First-principles data

SevenNet-l3i5 (machine-learned potential) gives GaBi2AlO6 (R3) (remark: doubtful: the cell and its end members may not have kept one structure) an alloy formation enthalpy from the R3 parent compounds Bi3AlO6 and Ga3AlO6 of -50.20 meV atom⁻¹.